Computed values

- ZrCl2 (P63/mmc): HSE06+D3 calculated energy band gap 1.3 eV
- KLiBa2Ge4Te (P-42m): r²SCAN+rVV10 net spin moment 0.0 μB/atom